Simulation summary

ZnIn3As3Se (R3m), neutral In vacancy, In-rich
functional: r²SCAN+rVV10
defect formation energy: 3.57 eV

zinc silicate-II, neutral O vacancy defect (VO), μ_O at the O-rich limit
functional: DFT-HSE06
defect formation energy: 5.32 eV

In₅LiSe₄S₄ (F4̄3m), neutral In vacancy defect (VIn), μ_In at the In-rich limit
functional: r²SCAN+rVV10
defect formation energy: 4.07 eV

WFe₂MgSr₆O₁₄ (C2), neutral O vacancy defect (VO), μ_O at the O-rich limit
functional: r²SCAN+U
defect formation energy: 0.95 eV

Li3VO4 (Pmn21), neutral V vacancy, V-rich
functional: DFT-r2SCAN
defect formation energy: 13.79 eV

Ca₄Sb₂Te (I4̄2d), neutral Te vacancy defect (VTe), μ_Te at the Te-rich limit
functional: r²SCAN+rVV10
defect formation energy: 4.40 eV

TiSrN₂ (P4/nmm), neutral N vacancy defect (VN), μ_N at the N-rich limit
functional: DFT-r2SCAN
defect formation energy: 2.94 eV

L10 AuCu (P4/mmm), neutral Cu vacancy defect (VCu), μ_Cu at the Cu-rich limit
functional: DFT-r2SCAN
defect formation energy: 0.49 eV